crystal & space group & case & method & heat of formation [eV atom⁻¹] \\
\hline
rhombohedral AlGeSe & No. 166 & - & r²SCAN+rVV10 & -0.57 \\
Sc2AsS & P63/mmc & - & r²SCAN & -1.84 \\
orthorhombic CsZr$_{12}$Si$_{12}$Te$_8$Se$_4$I & No. 65 & - & r²SCAN+rVV10 & -1.05 \\
triclinic Ba$_{16}$Sr$_7$PtU$_8$O$_{48}$ & No. 2 & - & HSE06 & -3.13 \\
Ca2LaN2 & P-3m1 & - & r²SCAN+rVV10 & -1.17 \\
La2ThTe5 & Pnma & - & r²SCAN & -1.74 \\
orthorhombic SrCdHf$_2$O$_6$ (strontium cadmium hafnium oxide) & No. 26 & - & r²SCAN & -3.19 \\
tetragonal intermetallic Cu$_4$Be & No. 123 & - & r²SCAN & -0.04 \\
monoclinic RbGdIn$_8$Ga$_2$Te$_{12}$ & No. 5 & - & r²SCAN+rVV10 & -0.53 \\
Ti2Ir4CuGa & P4/mmm & - & r²SCAN & -0.74 \\
orthorhombic Rb$_2$ZnCl$_4$ (rubidium zinc chloride) & No. 62 & - & r²SCAN+rVV10 & -1.99 \\
trigonal Ca$_5$Cd$_4$O$_8$(OH)F & No. 164 & - & HSE06+D3 & -2.27 \\
trigonal LiTa$_6$Nb$_{12}$C$_{15}$S$_6$ & No. 162 & - & r²SCAN & -0.83 \\
monoclinic Ba$_2$NdBiO$_6$ (barium neodymium bismuth oxide) & No. 14 & - & r²SCAN & -2.59 \\
tetragonal intermetallic Ir$_2$HfIn & No. 139 & - & r²SCAN & -0.76 \\
Ti6Ni17Ge4Si3 & I4/mmm & - & r²SCAN & -0.50 \\
Rb2GdThO3N & Pm & - & r²SCAN+rVV10 & -2.52 \\
LiGdHg7Cd7Te8Se8 & P1 & - & r²SCAN+rVV10 & -0.53 \\
CuCdGeO4 & Imma & - & HSE06 & -1.26 \\
tetragonal Mg$_7$Zn$_5$O$_{12}$ (magnesium zinc oxide) & No. 123 & - & r²SCAN & -2.38 \\
Bi3CuO6 & P2/c & - & r²SCAN+U & -1.15 \\
tetragonal VO(AsO$_4$) & No. 135 & - & r²SCAN+rVV10 & -1.87 \\
orthorhombic CaMg$_2$Te$_3$ (calcium magnesium telluride) & No. 58 & - & r²SCAN+rVV10 & -1.26 \\
monoclinic BaCaAgIO$_6$ & No. 7 & - & HSE06 & -1.45 \\
rhombohedral NaTaB$_3$ (sodium tantalum boride) & No. 166 & - & r²SCAN & -0.45 \\
ilmenite-type ZnGeO$_3$ & - & - & r²SCANh & -1.78 \\
triclinic Ca$_{16}$La$_7$BeSb$_8$O$_{48}$ & No. 1 & - & r²SCANh & -2.79 \\
Li2HgSiSe4 & P21 & - & r²SCAN+rVV10 & -0.82 \\
orthorhombic Rb$_4$Ta$_5$W$_{10}$N$_{20}$ (rubidium tantalum tungsten nitride) & No. 38 & - & r²SCAN+rVV10 & -0.80 \\
KYZrO4 & P-421m & - & GGA-PBEsol & -3.14 \\
monoclinic Ba$_{23}$In$_{16}$SnP$_{32}$ (barium indium tin phosphide) & No. 3 & NSP calculation & HSEsol & -0.91 \\
tetragonal intermetallic NiIr & No. 141 & - & r²SCAN & -0.02 \\